Computed values

vitreous WO3, reaction W-O + H2S → W-SH + H-O of one molecule with one W-O bond, at one 1.7 Å bond picked for a low transition state, with the attacked W bonded to 4 O, and the leaving O to 1 W
functional: r²SCAN on r²SCAN+rVV10 geometries
remark: not checked against measurements; a learned potential made the glass; other bonds change too; its cells are open ones, with large voids; the search is unsure in glasses with a metal
energy of the molecule beside the bond before it reacts (relative to the free gas and the empty glass): -0.57 eV

vitreous InGaZnO4, reaction In-O + H2S → In-SH + H-O of one molecule with one In-O bond, one site picked for a low TS, d(In–O) = 2.09 Å, CN(attacked In) = 5 O, CN(leaving O) = 1 Zn + 2 In, angles to the bond at O = 93°, 132°
functional: r²SCAN on r²SCAN+rVV10 geometries
remark: not checked against measurements; a learned potential made the glass; other bonds change too; the search is unsure in glasses with a metal; includes a lasting rearrangement of the glass
energy of the molecule beside the bond before it reacts (relative to the free gas and the empty glass): 1.52 eV

amorphous Nb2O5, reaction Nb-O + HF → Nb-F + H-O of one molecule with one Nb-O bond, at one 2 Å bond picked as typical, with the attacked Nb bonded to 6 O, and the leaving O to 2 Nb at an angle of 163° to the bond
functional: PBE0-D3(BJ) on r²SCAN+rVV10 geometries
remark: not checked against measurements; a learned potential made the glass; other bonds change too; the search is unsure in glasses with a metal
energy of the molecule beside the bond before it reacts (relative to the free gas and the empty glass): -0.61 eV

porous organosilica glass (SiCOH) with Me/Si = 2/3 (simulation cell: Si27C18O45H54), reaction Si-CH3 + H2S → Si-SH + CH4 of one molecule with one Si-CH3 bond, one site picked for a low-lying TS, d(Si–C) = 1.84 Å, attacked Si bound to 3 O + 1 C, leaving C to 3 H + 1 Si, ∠Si–C–X = 111°, 111°, 112°
functional: rev-vdW-DF2 on r²SCAN+rVV10 geometries
remark: not checked against measurements; the glass is a bond-switching model
energy of the molecule beside the bond before it reacts (relative to the free gas and the empty glass): -0.32 eV

vitreous GeS2, reaction Ge-S + HBr → Ge-Br + H-S of one molecule with one Ge-S bond, single 2.21 Å bond picked for low TS energy, attacked Ge 4-fold coordinated by S, leaving S 2-fold coordinated by Ge, bond angle at that S 99°
functional: rev-vdW-DF2 on r²SCAN+rVV10 geometries
remark: not checked against measurements; a learned potential made the glass
energy of the molecule beside the bond before it reacts (relative to the free gas and the empty glass): -0.47 eV

vitreous ZnSnO3, reaction Sn-O + H2 → Sn-H + H-O of one molecule with one Sn-O bond, at a representative 2.09 Å Sn–O bond, with the attacked Sn coordinated by 6 O, and the leaving O by 2 Sn and 1 Zn at 98° and 108° to that bond
functional: r²SCAN on r²SCAN+rVV10 geometries
remark: not checked against measurements; a learned potential made the glass; the search is unsure in glasses with a metal
energy of the molecule beside the bond before it reacts (relative to the free gas and the empty glass): 0.92 eV

amorphous hydrogenated carbon (a-C:H) containing 36 at.% hydrogen (C96H54 model), reaction C=C + HCl → C(Cl)-CH of one molecule with one C=C bond, at one 1.37 Å bond picked for a low product, with the attacked C bonded to 1 H and 2 C, and the double bond's other C to 3 C at angles of 108° and 127° to the bond
functional: r²SCAN+rVV10
remark: not checked against measurements; the glass is a bond-switching model; other bonds change too; the molecule is no longer intact at the start
energy of the molecule beside the bond before it reacts (relative to the free gas and the empty glass): -1.20 eV

Si52N56H16 model of Si-rich a-SiN:H with 13% hydrogen content, reaction Si-Si + H2 → Si-H + H-Si of one molecule with one Si-Si bond, one bond (d = 2.37 Å) picked for its low-lying product, attacked Si with 3 N and 1 Si neighbours, leaving Si with 3 N and 1 Si neighbours at 98°, 98°, 117° to the bond
functional: r²SCAN on r²SCAN+rVV10 geometries
remark: not checked against measurements; the glass is a bond-switching model
energy of the molecule beside the bond before it reacts (relative to the free gas and the empty glass): 0.05 eV

vitreous As2Se3, reaction As-As + H2 → As-H + H-As of one molecule with one As-As bond, one bond chosen as typical (2.54 Å), attacked As coordinated by 2 Se and 1 As, leaving As by 2 Se and 1 As, angles to the bond 86°, 96°
functional: r²SCAN+rVV10
remark: not checked against measurements; a learned potential made the glass
energy of the molecule beside the bond before it reacts (relative to the free gas and the empty glass): 0.16 eV

vitreous TeO2, reaction Te-O + HF → Te-F + H-O of one molecule with one Te-O bond, single 1.89 Å bond picked for low TS energy, attacked Te 4-fold coordinated by O, leaving O 2-fold coordinated by Te, bond angle at that O 107°
functional: r²SCAN+rVV10
remark: not checked against measurements; a learned potential made the glass
energy of the molecule beside the bond before it reacts (relative to the free gas and the empty glass): -0.81 eV

OSG (SiCOH) with a Si-CH2-Si to Si-O-Si ratio of 1:3 (Si32C16O48H32 cell), reaction Si-O + CH3OH → Si-OCH3 + H-O of one molecule with one Si-O bond, attack on Si bonded to 4 O, cleaving one typical 1.62 Å bond to O that bridges 2 Si at 128°
functional: r²SCAN on r²SCAN+rVV10 geometries
remark: not checked against measurements; the glass is a bond-switching model
energy of the molecule beside the bond before it reacts (relative to the free gas and the empty glass): -0.24 eV

methyl-terminated OSG (SiCOH) with Me/Si = 1.0 (Si22C22O33H66 cell), reaction Si-CH3 + H2S → Si-SH + CH4 of one molecule with one Si-CH3 bond, chosen typical bond 1.84 Å, attacked Si first shell O at 1.62, 1.63, 1.63 Å plus C at 1.84 Å, leaving C 3×H + 1×Si inclined 111°, 111°, 111° to the bond
functional: PBE0-D3(BJ) on r²SCAN+rVV10 geometries
remark: not checked against measurements; the glass is a bond-switching model
energy of the molecule beside the bond before it reacts (relative to the free gas and the empty glass): -0.27 eV

Si40O40N18C10H14 model of amorphous SiOCN with 11 at.% hydrogen, reaction Si-N + H2S → Si-SH + H-N of one molecule with one Si-N bond, one representative 1.81 Å bond, attacked Si coordinated by 2 O and 2 N, leaving N by 3 Si at 106° and 127° to that bond
functional: r²SCAN on r²SCAN+rVV10 geometries
remark: not checked against measurements; the glass is a bond-switching model
energy of the molecule beside the bond before it reacts (relative to the free gas and the empty glass): -0.08 eV

hydrogenated amorphous silicon-carbon alloy (a-SiC:H) with 42 at.% H (model composition Si40C44H60), reaction Si-H + H2S → Si-SH + H2 of one molecule with one Si-H bond, at one Si–H bond of length 1.5 Å chosen for a low saddle-point energy, with nearest neighbours 1 H and 3 C for the attacked atom and 1 Si for the leaving atom
functional: PBE0-D3(BJ) on r²SCAN+rVV10 geometries
remark: not checked against measurements; the glass is a bond-switching model
energy of the molecule beside the bond before it reacts (relative to the free gas and the empty glass): -0.15 eV

B-doped silica glass with B/Si = 4/15 (simulated as Si30B8O72), reaction B-O + H2 → B-H + H-O of one molecule with one B-O bond, one typical scissile bond of 1.36 Å, first coordination shell of the attacked B: 3 O, of the leaving O: 1 B and 1 Si subtending 149°
functional: PBE0-D3(BJ) on r²SCAN+rVV10 geometries
remark: not checked against measurements; the glass is a bond-switching model
energy of the molecule beside the bond before it reacts (relative to the free gas and the empty glass): -0.11 eV

vitreous Si4O5N2, reaction Si-N + H2 → Si-H + H-N of one molecule with one Si-N bond, for one 1.8 Å bond between the attacked Si (bound to 3 N, 1 O) and the leaving N (bound to 3 Si, at 88° and 129° to the bond), selected for a low-energy transition state
functional: r²SCAN+rVV10
remark: not checked against measurements; a learned potential made the glass
energy of the molecule beside the bond before it reacts (relative to the free gas and the empty glass): -0.13 eV

Si28B6P4O75 glass (a borophosphosilicate with Si, B and P in the atomic proportions 14:3:2), reaction P=O + H2 → P(H)-OH of one molecule with one P=O bond, attack on P at one representative 1.45 Å double bond whose O is attached to 1 P, with P–O distances of 1.45, 1.57, 1.57 and 1.58 Å around the attacked atom
functional: PBE0-D3(BJ) on r²SCAN+rVV10 geometries
remark: not checked against measurements; the glass is a bond-switching model
energy of the molecule beside the bond before it reacts (relative to the free gas and the empty glass): -0.11 eV

vitreous ZrSiO4, reaction Si-O + H2 → Si-H + H-O of one molecule with one Si-O bond, one scissile bond of 1.67 Å chosen for a low-energy product, 4 O around the attacked Si, 1 Si and 2 Zr around the leaving O at 98° and 105° to the scissile bond
functional: r²SCAN on r²SCAN+rVV10 geometries
remark: not checked against measurements; a learned potential made the glass; the search is unsure in glasses with a metal
energy of the molecule beside the bond before it reacts (relative to the free gas and the empty glass): 0.03 eV